Relaxed structures from a DFT study of the aqueous cleavage of the Si-N bond of SiF3-N(SiH3)2 (a cluster model of silicon nitride) by OH⁻; 2 further explicit waters

They can include metastable forms and fragments. Learned potentials proposed many of the starting structures.

The reactants' complex (3 F, 11 H, 1 N, 3 O and 3 Si atoms, charge -1, singlet), relaxed in B3LYP-D4 in a continuum of water:
21
pbc="F F F"
F 1.97 -2.794 -0.228
Si 1.277 -1.407 -0.598
F 0.023 -1.838 -1.48
F 2.299 -0.656 -1.557
N 0.901 -0.466 0.736
Si 1.677 1.095 1.06
Si -0.209 -1.061 1.985
O -1.835 1.578 -0.598
O -0.161 1.323 -2.548
O -2.837 -0.808 -0.683
H 1.522 2.004 -0.095
H 3.116 0.902 1.351
H 0.988 1.637 2.253
H 0.525 -1.199 3.264
H -1.33 -0.115 2.161
H -0.694 -2.384 1.53
H -2.51 2.227 -0.842
H -0.817 1.453 -1.768
H 0.67 1.713 -2.241
H -2.452 0.143 -0.65
H -2.122 -1.346 -1.052

The products' complex (3 F, 11 H, 1 N, 3 O and 3 Si atoms, charge -1, singlet), relaxed in B3LYP-D4 in a continuum of water:
21
pbc="F F F"
F 1.698 1.065 -1.409
Si 0.354 2.013 -1.548
F 0.691 2.211 -3.214
F 0.111 1.817 0.148
N 0.284 -0.95 1.016
Si 0.923 -1.995 -0.219
Si 0.177 -1.296 2.715
O 0.499 3.659 -1.285
O -2.393 -0.17 0.1
O -1.073 1.256 -1.916
H 0.64 -3.389 0.205
H 0.256 -1.724 -1.514
H 2.39 -1.854 -0.408
H 1.478 -1.18 3.427
H -0.773 -0.342 3.338
H -0.315 -2.686 2.876
H 0.391 0.053 0.803
H -2.888 -0.899 -0.305
H 0.68 4.156 -2.096
H -1.556 0.843 -1.167
H -1.575 -0.587 0.453

An intermediate (3 F, 11 H, 1 N, 3 O and 3 Si atoms, charge -1, singlet), relaxed in B3LYP-D4 in a continuum of water:
21
pbc="F F F"
F -0.276 -1.149 -0.464
Si -1.035 -0.258 0.842
F -1.869 0.561 2.093
F -2.349 -1.234 0.642
N -0.926 1.217 -0.099
Si -0.108 1.204 -1.639
Si -1.63 2.675 0.55
O 0.116 -0.75 1.926
O 2.303 -2.356 1.317
O 1.93 -2.405 -1.426
H 1.31 0.773 -1.542
H -0.094 2.597 -2.155
H -0.788 0.376 -2.666
H -1.411 3.759 -0.444
H -3.098 2.58 0.752
H -0.999 3.126 1.815
H 2.169 -3.251 1.666
H 2.296 -2.462 0.336
H 0.846 -1.328 1.609
H 1.115 -1.902 -1.217
H 2.498 -1.774 -1.894
